Crystal & Space group & Theory & Remark & Result \\
\hline
SnGa$_4$O$_8$ & C2/m & DFT-r2SCAN & - & incompressibility 165 GPa \\
MgAu(110) on NdRhO$_3$(001) & - & r²SCAN+rVV10 & this method failed a lab check: work of separation & work of interfacial separation 2.50 J/m2 \\
Ti$_3$Al(0001) on bcc W(111), lattice match 4 & - & r²SCAN+rVV10 & - & work of interfacial separation 4.91 J/m2; minimum interfacial distance 2.46 angstrom; contact potential difference V$_{CPD}$ -0.0360 eV \\
PrN(100) on CuGaS$_2$(101) & - & r²SCAN+rVV10 & - & work of interfacial separation 0.827 J/m2; minimum interfacial distance 1.87 angstrom; interfacial dipole shift -1.16 eV \\
NaYS$_2$(10-14) on Si(100), lattice match 3 & - & r²SCAN+rVV10 & - & minimum interfacial distance 2.28 angstrom; interfacial dipole shift -1.63 eV \\
V$_3$Sn(111) on TaVO$_5$(010) & - & r²SCAN+rVV10 & - & minimum interfacial distance 1.84 angstrom; interfacial dipole shift -2.18 eV \\
Nb(111) on VH$_2$(111) & - & r²SCAN+rVV10 & - & work of interfacial separation 3.06 J/m2; minimum interfacial distance 1.97 angstrom; contact potential difference V$_{CPD}$ -0.819 eV \\
MgO$_2$H$_2$(0001) on top of ZnO(0001)A, lattice match 2 & - & r²SCAN+rVV10 with HSE06 band edges & - & E$_v$(MgO$_2$H$_2$) - E$_v$(ZnO) -1.54 eV; E$_c$(MgO$_2$H$_2$) - E$_c$(ZnO) 2.48 eV \\
Pt2Ge on BP(001) & - & DFT-r2SCAN & - & interface energy E$_{int}$ 0.288 J/m2 \\
Fm-3m YP(100) on F-43m GaP(110) & - & r²SCAN+rVV10 & - & minimum interfacial distance 2.22 angstrom; interfacial dipole shift -0.574 eV \\
GaMg$_2$Li$_2$ & Cmcm & DFT-r2SCAN & - & work of adhesion at the interface with Mg(0001) calculated with the r2SCAN functional 0.98 J/m2; r2SCAN interface energy with Mg(0001) 0.23 J/m2; wetting ratio W$_{ad}$/2γ with Mg(0001) (r²SCAN) 0.80 \\
HfO$_2$(010) (Pbca) on SbI$_3$(10-11) & - & r²SCAN+rVV10 & - & work of interfacial separation 0.658 J/m2; minimum interfacial distance 1.97 angstrom; interfacial dipole shift -0.106 eV \\
Ta(110) on BeO(11-20) & - & r²SCAN+rVV10 & - & minimum interfacial distance 2.21 angstrom; interfacial dipole shift 1.49 eV \\
InSe(0001) (P6$_3$/mmc) on BaH$_2$(001) & - & r²SCAN+rVV10 & - & work of interfacial separation 0.369 J/m2; minimum interfacial distance 3.26 angstrom; interfacial dipole shift 0.645 eV \\
Ba$_2$OTe(001) on Sr$_4$As$_2$O(001) & - & r²SCAN+rVV10 & - & work of interfacial separation 0.866 J/m2; minimum interfacial distance 3.35 angstrom; interfacial dipole shift -0.129 eV \\
MnF$_2$(110) on top of InGaSb$_2$(100) [zincblende (110)] & - & r²SCAN+rVV10 with HSE06 band edges & - & E$_v$(MnF$_2$) - E$_v$(InGaSb$_2$) -2.47 eV; E$_c$(MnF$_2$) - E$_c$(InGaSb$_2$) 2.23 eV \\
Sr$_3$As$_4$(010) on top of GaAs(110) & - & r²SCAN+rVV10 with HSE06 band edges & - & E$_v$(Sr$_3$As$_4$) - E$_v$(GaAs) 0.00968 eV; E$_c$(Sr$_3$As$_4$) - E$_c$(GaAs) -0.166 eV \\
Mg(OH)2 on GaGeTe & - & r²SCAN+rVV10 with HSE06 band edges & - & E$_c$(Mg(OH)$_2$) - E$_c$(GaGeTe) 2.71 eV \\
Co gate on a-SiO$_2$ & - & r²SCAN with HSE06 band edges & a learned potential made the glass; doubtful & Schottky barrier Φ$_p$ 5.00 eV \\
WC/GaAs(110) interface & - & r²SCAN with HSE06 band edges & this method failed a lab check: a barrier's change between two contacts on one III–V crystal; this method failed a lab check: a barrier's change between two nitrides or other such compounds on Si or Ge & Schottky barrier Φ$_n$ 0.564 eV; Schottky barrier Φ$_p$ 0.662 eV \\
tetragonal YSi$_2$(101) on HfGeO$_4$(103) & - & r²SCAN+rVV10 & - & minimum interfacial distance 1.65 angstrom; interfacial dipole shift -1.23 eV \\
SiB$_3$(110) on ScAlN$_2$(100) [wurtzite (11-20)] & - & r²SCAN+rVV10 & - & work of interfacial separation 2.97 J/m2; minimum interfacial distance 1.49 angstrom; interfacial dipole shift -0.315 eV \\
NbGe & P2$_1$3 & DFT-r2SCAN & - & W$_{adh}$ with a sapphire (0001) substrate from r²SCAN 1.13 J/m2 \\
1L-PbO/1L-MoSeTe & - & r²SCAN+rVV10 with HSE06 band edges & - & E$_c$(PbO) - E$_c$(MoSeTe) 1.54 eV \\
Im-3m Na(110) on F-43m NiMnSb(110), fit 2 & - & r²SCAN+rVV10 & - & work of interfacial separation 1.31 J/m2; minimum interfacial distance 3.07 angstrom; contact potential difference V$_{CPD}$ -1.58 eV \\
F-43m GaP(110) on I-42d CuAlS2(110) & - & r²SCAN+rVV10 with HSE06 band edges & - & E$_v$(GaP) - E$_v$(CuAlS$_2$) 0.656 eV; E$_c$(GaP) - E$_c$(CuAlS$_2$) -0.267 eV \\
Zr/Ge(100) interface & - & DFT-r2SCAN & - & interface energy E$_{int}$ -2.04 J/m2 \\
YCrO$_3$(110) on top of BaCO$_3$(100) & - & r²SCAN+rVV10 with HSE06 band edges & - & E$_v$(YCrO$_3$) - E$_v$(BaCO$_3$) 1.99 eV; E$_c$(YCrO$_3$) - E$_c$(BaCO$_3$) 0.155 eV \\
RbLaSe$_2$(0001) on top of tetragonal BaTiO$_3$(210), lattice match 2 & - & r²SCAN+rVV10 with HSE06 band edges & - & E$_v$(RbLaSe$_2$) - E$_v$(BaTiO$_3$) 1.48 eV; E$_c$(RbLaSe$_2$) - E$_c$(BaTiO$_3$) 1.07 eV \\
hexagonal CdS(10-10) on top of AgInTe$_2$(001) & - & r²SCAN+rVV10 with HSE06 band edges & - & E$_v$(CdS) - E$_v$(AgInTe$_2$) -1.26 eV; E$_c$(CdS) - E$_c$(AgInTe$_2$) 0.132 eV \\
BiOCl(001) on top of GaP(100) & - & r²SCAN+rVV10 with HSE06 band edges & - & E$_v$(BiOCl) - E$_v$(GaP) -3.18 eV; E$_c$(BiOCl) - E$_c$(GaP) -2.03 eV \\
Ni$_3$Sn$_4$(001) on SrTiO$_3$(100) & - & r²SCAN+rVV10 with HSE06 band edges & this method failed a lab check: a barrier's change between two metals on one substrate & Schottky barrier Φ$_n$ 0.278 eV; Schottky barrier Φ$_p$ 3.06 eV \\